First-principles data

DFT-LDA run on tetragonal zirconium trialuminide(100) surface, thickness t = 4.0 Å (remark: doubtful: it includes the strain energy of another functional's geometry) finished: surface energy = 1.92 J/m2
PBE0@PBE run on ordered In0.5Ga0.5S [#160], atomically thin sheet, 2-layer-thick film (remark: doubtful) finished: electron affinity = 3.64 eV
r2SCAN+D3(BJ) run on Sc2S2Se(100) surface [#119], thickness t = 5.7 Å (remark: doubtful: it includes the strain energy of another functional's geometry) finished: surface energy = 0.76 J/m2
GLLB-SC run on ordered GeS0.5Te0.125Se0.375 [#8] finished: calculated band-gap energy = 1.13 eV